According to r²SCAN, Zn at the Ga position in Sc-Ag-Ga compound Sc₂AgGa [P4/mmm] (1 out of 8) has a substitution energy E_sub of 0.5 eV.
At the PBEsol level, the (001) surface plane of Na₃HoCl₆ (sodium holmium chloride) [P2₁/c] (5.0 Å thick layer) shows a net magnetic moment μ of 0.4 μB/atom.
According to r2SCAN+SOC, a neutral H interstitial in Y8CTe3S3 [R-3m] (30-atom cell) has a density of states within about 0.4 eV of the Fermi energy of 0.376 states/eV per atom.
At the PBEsol level, YAlCO [P6₃mc] shows a harmonic average of the effective mass of holes over crystal directions of 0.637 mₑ, a modulus of rigidity (Hill average) of 103.2 GPa, a VRH Young's modulus of 255.3 GPa, an elastic stiffness coefficient c11 of 300.1 GPa and an elastic stiffness coefficient c12 of 80.84 GPa.
According to optB88-vdW, K₃BiAs₆Se₁₂ [P3̄] has a calculated largest energy gap near the Fermi level of 1.409 eV and a calculated energy gap between occupied and unoccupied states of 1.409 eV.
At the rev-vdW-DF2 level, Mg₂TeCl₂ [C2/m] shows a bulk elastic modulus of 27 GPa.
At the HSE06 level, Ga at the In position (next to 3 Bi, 6 In and 3 Sn) in In-Sn-Bi compound In₃SnBi [C2/m] (1 out of 18) (remark: doubtful: it includes the strain energy of another functional's geometry) shows a substitution energy E_sub of 0.3 eV.
According to r²SCAN, the (112̄0) surface plane of InCrO₂ (indium chromium oxide) [R3̄m] (7.5 Å thick layer) has a calculated E_g of 0.0 eV.
According to r²SCAN, RbPtF₆ (rubidium platinum fluoride) [R3̄m] has a density of states within about 0.4 eV of the Fermi energy of 0.945 states/eV per atom.
According to TASK, Ba at the K position in KBrF₄ (potassium tetrafluoridobromate(III)) [I4/mcm] (1 out of 4) has a net spin magnetic moment per cell of 1 Bohr magnetons and a largest local spin magnetic moment μ_spin of 0.283 Bohr magnetons.
At the PET-MAD-S 1.6 (machine-learned potential) level, a neutral Ta vacancy (3-fold site) in Ta3Mo3Al2C4 [P-3m1] (48-atom cell, from the pure elements) shows a formation energy E_f of 3.2 eV.
At the r²SCAN level, the (0001) surface plane of Co-Ga-Al compound Co₃Ga₂Al₂ [R3̄m] (19.2 Å thick layer) shows a surface formation energy of 1.5 J/m^2.
At the PBEsol+D3 level, Sr₃AsSb [Pmmn] shows a θ_D from elastic constants of 221.2 K.
According to PBEsol, B substituting for O (site 2 of 3) in WAlO4 [C2/m] (1 in 24) has a net spin magnetic moment per cell of 1 Bohr magnetons and a largest local spin magnetic moment μ_spin of 0.206 Bohr magnetons.
According to PBEsol, the Cd₂HgSSe₂(112̄0) surface [P3m1] (10.6 Å thick layer) has an E_vac − E_CBM of 4.6 eV.
According to PBEsol, Pd₁₃Si₂ (palladium silicide) [P1̄] has a θ_D from elastic constants of 270.9 K.
According to r²SCAN, neutral Mg on the Ga site in MgYGaS₄ (magnesium yttrium gallium sulfide) [Imma] (periodic cell with 28 atoms) has an average outward relaxation of the first-neighbor shell around the defect of 0.115 angstrom and a maximum atomic displacement in the host lattice of 0.127 angstrom.
At the r2SCAN+SOC level, the (110) surface plane of Ti-In-Al compound Ti₃InAl₂ [P4/mmm] (4.0 Å thick layer) shows a surface formation energy of 1.7 J/m^2.
According to HSE06, SnGe₆Se₂S₃Te₂ [Imm2] has a calculated E_g of 0.2 eV.
According to WC, Bi substituting for Sr in cubic SrTiO3 [Pm-3m] (1 in 8) (remark: doubtful: it includes the strain energy of another functional's geometry) has a substitution energy E_sub of 5.6 eV.
According to r²SCAN, Al (aluminium) [I4/mmm] has a density of states within about 0.4 eV of the Fermi energy of 0.353 states/eV per atom.
At the HSE06 level, the Pt-In-Ga compound Pt₁₀InGa₅ [P2/m] shows a formation energy from the elements of -0.7 eV per atom.
According to rVV10, Ti at the Ru position in Ru-Al compound Ru₂Al₃ [I4/mmm] (1 out of 10) has a density of states within about 0.4 eV of the Fermi energy of 0.312 states/eV per atom.
According to r²SCAN, Ga substituting for Hg (next to 4 Te) in CdHg2STe2 [Imm2] (1 in 10) has a substitution energy E_sub of 0.0 eV.
According to r²SCAN, vanadium at the Te position in double perovskite NaMgLaTeO₆ (1 out of 4) has a net spin magnetic moment per cell of 1 Bohr magnetons, a largest local spin magnetic moment μ_spin of 0.481 Bohr magnetons and a median optical transition energy of 7.226 eV.
At the r²SCAN level, the (10-10) surface of SnSiGe2 [P-3m1] (10.7 Å film, hydrogen-capped) shows a valence band maximum below the vacuum level of 4.5 eV.
At the r²SCAN level, the (110) surface plane of Mg-La-Au-Ag compound Mg₄La₂AuAg [Amm2] (6.0 Å thick layer) shows an E_vac − E_F of 3.5 eV.
At the HISS level, the Sc₂HfNiCu₂Al₃(010) surface [Amm2] (6.0 Å thick layer) (remark: doubtful: it includes the strain energy of another functional's geometry) shows a surface formation energy of 1.9 J/m^2.
According to HISS, a thin (100)-oriented layer of Mg-Ru-Ga compound MgRuGa (roughly 10 angstroms thick, using the ordered phase's crystallographic axes) has an E_vac − E_F of 4.3 eV.
At the PET-OMat-S (machine-learned potential) level, the (11-20) surface of Cs2FeF6 [P-3m1] (9.1 Å film) shows a surface formation energy of 0.2 J/m^2.
At the mBEEF level, Hf at the Ti position in Ta₃TiC₄ (tantalum titanium carbide) [I4/mmm] (1 out of 4) shows a density of states within about 0.4 eV of the Fermi energy of 0.298 states/eV per atom.
According to PET-OMAD-S (machine-learned potential), the Hf-Zr-Al compound HfZr₄Al [Amm2] has a bulk elastic modulus of 97 GPa.